Calculated properties

NbPd2 in I4/mmm, (100) surface, 6.7 Å film by r²SCAN -> D(E) averaged from about 0.2 eV below to about 0.2 eV above EF 1.159 states/eV per atom
InPd8, thin film exposing the (110) face, approx. thickness: 12 Å, orientation: {100} (parent cubic basis), substitution: Pt for outermost Pd by optB88-vdW (remark: doubtful) -> D(E) averaged from about 0.2 eV below to about 0.2 eV above EF 1.301 states/eV per atom
RhNb4Ta3(110) surface in P4/mmm, no. 123, 11.5 Å thick film by r²SCAN -> D(E) averaged from about 0.2 eV below to about 0.2 eV above EF 1.091 states/eV per atom
AlZnAu2La(100) surface in I-4m2, no. 119, 6.3 Å thick film by r²SCAN -> D(E) averaged from about 0.2 eV below to about 0.2 eV above EF 0.660 states/eV per atom